Computed values

(100)-oriented BeTl₂SiTe₄ surface (space group #121), 12.5 Å thick layer | HISS+SOC (remark: doubtful: it includes the strain energy of another functional's geometry) | surface energy: 0.16 J m-2
(101̄0)-oriented ScNi₃Ga₂ surface (space group #194), 10.5 Å thick layer | r2SCAN+rVV10 | surface energy: 2.29 J m-2
(101̄0)-oriented Hf₂Mn₃Ga surface (space group #194), 12.7 Å thick layer | DFT-PBEsol | surface energy: 2.77 J m-2
(100)-oriented SrScP surface (space group #129), 10.4 Å thick layer | MS1 (remark: doubtful: it includes the strain energy of another functional's geometry) | surface energy: 0.77 J m-2
Pt2CuIn (space group I4/mmm), (100) surface, 8.1 Å film | DFT-HSE06 (remark: doubtful: it includes the strain energy of another functional's geometry) | surface energy: 1.61 J m-2
(101̄0)-oriented ScAgGa surface (space group #189), 6.4 Å thick layer | MACE-MPA-0 (machine-learned potential) | surface energy: 1.21 J m-2
(110)-oriented Ir₄PtAl₅ surface (space group #123), 8.3 Å thick layer | PET-OMAD-S (machine-learned potential) | surface energy: 1.76 J m-2
(010)-oriented IrSi surface (space group #14), 6.8 Å thick layer | r2SCAN+SOC (remark: doubtful: it includes the strain energy of another functional's geometry) | surface energy: 2.08 J m-2
(010)-oriented SrCa₅Zn₆ surface (space group #65), 7.8 Å thick layer | BEEF-vdW (remark: doubtful: it includes the strain energy of another functional's geometry) | surface energy: 0.71 J m-2
(100)-oriented Zr₄TiIn₃ surface (space group #139), 6.5 Å thick layer | DFT-HSE06 (remark: doubtful: it includes the strain energy of another functional's geometry) | surface energy: 1.56 J m-2
(112̄0)-oriented BaSrPBr surface (space group #160), 9.0 Å thick layer | DFT-r2SCAN | surface energy: 0.66 J m-2
Pu (space group Fddd), (010) surface, 9.7 Å film | SevenNet-l3i5 (machine-learned potential) | surface energy: 0.81 J m-2
(010)-oriented K₂VCl₃F surface (space group #71), 12.2 Å thick layer | PET-OMat-S+D3(BJ) (machine-learned potential) (remark: not the ground state) | surface energy: 0.39 J m-2
(112̄0)-oriented La₂RuSi surface (space group #160), 6.3 Å thick layer | optB88-vdW (remark: doubtful: it includes the strain energy of another functional's geometry) | surface energy: 1.11 J m-2
(110)-oriented Y₄RuNi₃ surface (space group #123), 9.5 Å thick layer | DFT-r2SCAN | surface energy: 1.34 J m-2
TbGa2 (space group P6/mmm), (11-20) surface, 8.4 Å film | PBEsol+U+SOC (remark: doubtful: it includes the strain energy of another functional's geometry) | surface energy: 1.42 J m-2
(100)-oriented ScMnPt₂ surface (space group #139), 4.1 Å thick layer | DFT-r2SCAN | surface energy: 1.59 J m-2
(110)-oriented AgIn₅ surface (space group #123), 6.9 Å thick layer | DFT-r2SCAN | surface energy: 0.42 J m-2
(110)-oriented Sc₂NiAg surface (space group #123), 6.7 Å thick layer | BEEF-vdW (remark: doubtful: it includes the strain energy of another functional's geometry) | surface energy: 1.19 J m-2
(100)-oriented CaIrCoSi₂ surface (space group #119), 7.9 Å thick layer | optB88-vdW (remark: doubtful: it includes the strain energy of another functional's geometry) | surface energy: 1.99 J m-2
(110)-oriented LaPtGeSi surface (space group #11), 9.0 Å thick layer | DFT-r2SCAN | surface energy: 1.34 J m-2
(112̄0)-oriented RuIrPd surface (space group #156), 5.4 Å thick layer | DFT-r2SCAN | surface energy: 2.70 J m-2
(001)-oriented Pt₂Cu₁₃ surface (space group #2), 10.9 Å thick layer | DFT-HSE06 (remark: doubtful: it includes the strain energy of another functional's geometry) | surface energy: 1.51 J m-2
(112̄0)-oriented Sc₂Zr₃Zn₂ surface (space group #160), 9.5 Å thick layer | HSE03 (remark: doubtful: it includes the strain energy of another functional's geometry) | surface energy: 1.54 J m-2